When NaCoGaF6 [P-31c] is calculated with r²SCAN+U, the volume magnetization μ0M is 0.31 T.
We ran r²SCAN + SOC on Zn2HfF8 [C2/m] and found that its energy separation of the spin-split valence bands is 0.00 meV, its valence-band spin-splitting coefficient α is 0.00 eV Å, its conduction band spin-splitting energy is 0.00 meV and its spin-splitting coefficient αCB is 0.00 eV Å.